Within PBEsol, ZrSn5N8 [R-3m] (remark: doubtful) is found to have a static dielectric constant ε_0 of 25.1.
AgGaSe2O8 [C2/m] (-3% (001) biaxial strain) was studied in r2SCAN, where its strain energy equals 11.27 meV atom⁻¹ and its mean in-plane stress (negative in compression) equals -4.656 GPa.
SnPbYI7 [Cm] was studied in TPSS (remark: doubtful: it includes the strain energy of another functional's geometry), where its formation energy per atom equals -1.02 eV per atom.
Within PET-OMat-S (machine-learned potential), AuAg4In [Pm] is found to have a maximum phonon frequency at Γ (simulation cell) of 163.4 1/cm.
Ca2AuZn3 [R-3m] was studied in r2SCAN, where its phonon-limited basal-plane resistivity at 300 K equals 15.34 μΩ-cm, its c-axis resistivity due to electron-phonon scattering at 300 K equals 15.91 μΩ-cm, its λ equals 0.459 and its mean free path l_e of conduction electrons at 300 K equals 8.022 nm.
VCu3 [I4/mmm] was studied in WC, where its DOS within ~0.4 eV of E_F equals 0.653 states/eV per atom.
Within LDA, AgPN2 [I-42d] (at 8 GPa) is found to have a volume per atom of 10.3 Å³ per atom.
Within optB88-vdW, TiTaGaC [P-3m1] (+3% (0001) biaxial strain) is found to have a calculated electronic band gap of 0.00 eV.